Compound, Symmetry, System, Theory, Remark, Diffusion barrier in the (001) plane without zero-point correction [eV], Migration energy E_m within the (001) plane including r2SCAN ZPE [eV]
NbB2, "P6/mmm, No. 191", fluorine diffusing interstitially, r2SCAN+rVV10 on rescaled r2SCAN geometries, "not checked against measurements; the real crystal is probably full of vacancies, unlike this ideal one", 0.43, 0.41